DFT results

| crystal | space group | case | theory | result |
|---|---|---|---|---|
| Hf3OS5 | Cm | - | r2SCAN+rVV10 | volume per atom 21.4 Å³ per atom |
| Mo5Si2N4Te6S2 | P3 | (0001)-oriented surface | DFT-r2SCAN | specific surface energy 0.03 J/m2 |